SiH(SiH₃)₂-Cl + H2O (aqueous Si-Cl cleavage assisted by HF, cluster model of halogen-etched Si), 3 further explicit waters, etchant at 1 mol/L, associative path by ωB97M-V/SMD//B3LYP-D4 (remark: this method missed its lab check; rough, as its top isn't a saddle) => free energy of activation ΔG_act (25 °C, max. rise from reactants or any prior minimum) 35.1 kJ/mol, log10 of the Eyring rate constant per bond (s⁻¹) at 25 °C and 1 M etchant 6.7, Eyring log(k2/M⁻¹ s⁻¹) per bond at 25 °C and infinite dilution 6.7
gas-phase reaction [ZnPh2]2 → 2 ZnPh2 by ωB97M(2)//PBE0-D3(BJ) (remark: not checked against measurements; the dimer is a loose pair) => enthalpy of dissociation at 298 K 60.2 kJ/mol
dissociative ionization of gaseous Mo(O)HCl into Mo(O)H + Cl⁺ + 2 e⁻ by electron impact by B2GP-PLYP-D3(BJ)//ωB97X-D3(BJ) (remark: not checked against measurements) => thermochemical threshold at 0 K 17.62 eV
monoclinic ZrO2 [P21/c], Si on O's site, on the 4e site with 3 Zr + 1 O neighbours at a mean 2.21 Å by DD-RSH-CAM (remark: a charge may not be stable) => triple acceptor level (2-/3-) above Ev 5.74 eV, triple acceptor level (2-/3-) below Ec 0.55 eV, transition level (3-/4-) above Ev 5.88 eV, transition level (3-/4-) below Ec 0.40 eV
reaction of [Co(H₂O)₆]²⁺ with C₄H₄O₅²⁻ in water to give [Co(C₄H₄O₅)(H₂O)₃] and 3 H₂O, ligand, in any protonation state: L-malate by ωB97M-V/SMD//B3LYP-D4 with 12 explicit outer waters (remark: this method missed its lab check; the method's mean absolute error on like measurements is 1.8 log units) => common logarithm of the equilibrium binding constant at 25 °C 6.7, ΔG°_rxn(25 °C) -38.4 kJ/mol
gas-phase dissociative electron attachment e⁻ + InH2(NMe3) → InH2⁻ + NMe3 by B2GP-PLYP-D3(BJ)//ωB97X-D3(BJ) (remark: not checked against measurements) => thermochemical threshold at 0 K -0.49 eV
bare Pt(111), reaction Ru(tmm)(CO)3 → Ru(tmm)(CO)2* + CO* (Ru(tmm)(CO)3 = tricarbonyl(trimethylenemethane)ruthenium) at a full inhibitor layer of acetylacetone (enol) (bound by Hacac → C5H7O2* + ½ H2; 2.4 per nm²), 1.67 nm² cell by rev-vdW-DF2//r2SCAN+rVV10 (remark: not checked against measurements; a higher saddle may lie on the way; from a constrained structure, not a true saddle) => transition-state level, with the zero of energy at the separated reactants 2.28 eV, ETS − EIS, with the adsorbed state as initial state (IS) 2.85 eV, shift of the transition-state energy by the inhibitor, inhibited less uninhibited surface, each at its best site 5.28 eV
gas-phase dissociative electron attachment e⁻ + InMe2(NSi2H6) → InMe2 + NSi2H6⁻ by r2SCAN-D4//ωB97X-D3(BJ) (remark: not checked against measurements) => thermochemical threshold at 0 K 0.57 eV